First-principles data

With r²SCAN, we obtain for a dangling bond on an N atom bonded to two Si atoms close to the interface of nitrided SiO2 with Si(001) (1.9 Å into the amorphous SiO2 from interface 2, total charge 0, reaction: N-H + H′2 → N-H′ + HH′) (remark: one path at one site in one model; the same calculation in HSE06 missed its lab check) a reactant-state energy measured from the neutral passivated site and a gas-phase H2 molecule at infinite separation of 0.00 eV, a transition-state energy relative to the isolated neutral passivated site and gas-phase H2 of 3.55 eV and a final-state energy EFS measured from the neutral passivated site and gas-phase H2 at infinite separation of 0.00 eV. Calculations on the nitrogen dangling bond with two Ga and one Al back-bond neighbors near the interface between Al2O3 and Al0.25Ga0.75N(0001) (1.1 Å into the Al0.25Ga0.75N from interface 2, the N face, (000-1), of Al0.25Ga0.75N against Al2O3, total charge 0, reaction: N-H + H′2 → N-H′ + HH′) with r²SCAN (remark: one path at one site in one model; not checked against measurements) yield a reactant-state energy measured from the neutral passivated site and a gas-phase H2 molecule at infinite separation of 1.42 eV, a transition-state energy relative to the isolated neutral passivated site and gas-phase H2 of 4.05 eV and a final-state energy EFS measured from the neutral passivated site and gas-phase H2 at infinite separation of 1.42 eV. With r²SCAN, we obtain for the •Ga≡N3 defect near the interface of Si3N4 on polar-face Al0.25Ga0.75N (0.6 Å into the Al0.25Ga0.75N from interface 1, the metal face, (0001), of Al0.25Ga0.75N against Si3N4, total charge 0, reaction: Ga-H + H′2 → Ga-H′ + HH′) (remark: one path at one site in one model; the bonds that change differ from those named; not checked against measurements) a reactant-state energy measured from the neutral passivated site and a gas-phase H2 molecule at infinite separation of 0.79 eV, a transition-state energy relative to the isolated neutral passivated site and gas-phase H2 of 1.75 eV and a final-state energy EFS measured from the neutral passivated site and gas-phase H2 at infinite separation of 0.79 eV. Calculations on an N-Si2Ga dangling bond near the polar GaN/Si3N4 interfaces (1.1 Å into the amorphous Si3N4 from interface 1, the Ga face, (0001), of GaN against Si3N4, total charge 0, reaction: N-H + H′2 → N-H′ + HH′) with RPBE (remark: one path at one site in one model; not checked against measurements) yield a reactant-state energy measured from the neutral passivated site and a gas-phase H2 molecule at infinite separation of 1.17 eV, a transition-state energy relative to the isolated neutral passivated site and gas-phase H2 of 4.06 eV and a final-state energy EFS measured from the neutral passivated site and gas-phase H2 at infinite separation of 1.17 eV. With r²SCAN, we obtain for an unsaturated Ga bond with As_2O back-bonds near the interface of Al2O3 on cation-terminated In0.5Ga0.5As(001) (0.5 Å into the In0.5Ga0.5As from interface 2, the lower cation-terminated (001) face of In0.5Ga0.5As against Al2O3, total charge 0, reaction: Ga-H + H′2 → Ga-H′ + HH′) (remark: one path at one site in one model; the reactants have a lower arrangement; not checked against measurements) a reactant-state energy measured from the neutral passivated site and a gas-phase H2 molecule at infinite separation of 0.67 eV. With r²SCAN, we obtain for a C dangling bond back-bonded to three Si atoms near the interface of SiO2 on the polar (0001) and (000-1) faces of 4H-SiC (0.8 Å into the 4H-SiC from interface 2, the C face, (000-1), of 4H-SiC against SiO2, total charge 0, reaction: C-H + H′2 → C-H′ + HH′) (remark: one path at one site in one model; the same calculation in HSE06 missed its lab check) a reactant-state energy measured from the neutral passivated site and a gas-phase H2 molecule at infinite separation of 0.06 eV, a transition-state energy relative to the isolated neutral passivated site and gas-phase H2 of 3.65 eV and a final-state energy EFS measured from the neutral passivated site and gas-phase H2 at infinite separation of 0.06 eV. With HSE06, we obtain for an N dangling bond (backed by two Si) near the interface of Si4O5N2 on Si(001) (3.7 Å into the amorphous Si4O5N2 from interface 2, total charge 0, reaction: N-H + H′2 → N-H′ + HH′) (remark: one path at one site in one model; not checked against measurements) a reactant-state energy measured from the neutral passivated site and a gas-phase H2 molecule at infinite separation of 0.01 eV, a transition-state energy relative to the isolated neutral passivated site and gas-phase H2 of 3.36 eV and a final-state energy EFS measured from the neutral passivated site and gas-phase H2 at infinite separation of 0.17 eV.